First-principles data

Task: estimate the BLYP result for anatase HfO2.
Answer: energy relative to the fluorite structure -138.7 meV/atom